Computed values

crystal	space group	system	method	remark	ΔQ in the one-dimensional configuration coordinate diagram (-2/-3) [amu^½ Å]	largest shift in atomic position between the relaxed -2 and -3 charge states [Å]
4H-SiC	P63mc	B on C's site next to a vacancy of Si, on the hexagonal site of C and the quasi-cubic site of Si, net spin 1 μB at charge -2 and 0 μB at charge -3	HISS	the same atoms are lower as another defect	0.78	0.08